Q: What does GGA-PBEsol give for O4ScTa (I41md)?
A: The average electron effective mass is 0.89 m_e.

Q: What does GGA-PBEsol give for the (111) surface of IrSi2 (Fm-3m) (9.8 Å film)?
A: The surface energy σ is 1.26 J/m^2.